Calculated properties

compound  symmetry  case  functional  remark  result
CdV₄O₉  P4/n  temperature: 300  r²SCAN+U  without scattering by spins  lattice thermal conductivity along the most conductive direction at 300 K (BTE, r2SCAN+U) 5.48 W m⁻¹ K⁻¹; r2SCAN+U BTE mean phonon thermal conductivity at 300 K neglecting phonon-isotope scattering 4.73 W m⁻¹ K⁻¹; κph,a (300 K, r2SCAN+U BTE) 5.48 W m⁻¹ K⁻¹; r2SCAN+U phonon thermal conductivity in the b direction at 300 K from the Boltzmann transport equation 5.48 W m⁻¹ K⁻¹; lattice thermal conductivity along the c axis at 300 K (BTE, r2SCAN+U) 3.10 W m⁻¹ K⁻¹
Cs₂SnBr₂F₂  Pnma  -  r²SCAN  -  density ρ 4.16 g cm⁻³; formation energy ΔEcp relative to the most competing phases 15 meV per atom; E_coh 3.48 eV atom⁻¹
Ge₃SiO₈  Cmmm  temperature: 300  Boltzmann equation in r²SCAN+rVV10  -  directionally averaged lattice thermal conductivity κL at 300 K from the r2SCAN phonon BTE 41.00 W m⁻¹ K⁻¹; κ_lat along the lowest-conductivity axis (T = 300 K, r2SCAN+rVV10) 34.9 W m⁻¹ K⁻¹; ratio of largest to smallest principal lattice thermal conductivity at 300 K from the phonon Boltzmann equation at the r²SCAN level 1.43; r2SCAN BTE mode-averaged phonon linewidth normalized by frequency at 300 K 0.70 %; r2SCAN BTE coherent share of κ_lat at 300 K 1.00 %
LiGaO2  I-42d  -  r²SCAN  -  incompressibility 98 GPa
Zn₂AuAlTe₄  Pmn2₁  -  HSE  -  calculated energy band gap 1.81 eV
GdV2O4  Fddd  -  r²SCAN+U  -  enthalpy of formation -2.87 eV atom⁻¹
MnB₄  Immm  -  r²SCAN  -  maximum local moment m_max 0.75 μB; magnetisation μ0M 0.00 T; Fermi-level spin polarization magnitude 0.00 %; ferromagnetic stabilization energy relative to the lowest competing magnetic order -19 meV per magnetic atom
Ti₃Mo₃Ga₂  R32  -  r²SCAN  -  density ρ 7.66 g cm⁻³; formation energy ΔEcp relative to the most competing phases 67 meV per atom; E_coh 4.87 eV atom⁻¹; density of states at the Fermi level 0.92 per eV per atom